Simulation summary

| crystal | symmetry | method | superconducting transition temperature from isotropic Eliashberg theory [K] |
|---|---|---|---|
| NiAsSe | P2_13 | isotropic Eliashberg theory in PBEsol | 0.0 |
| PtMgScLi | F-43m | isotropic Eliashberg theory in PBEsol | 0.6 |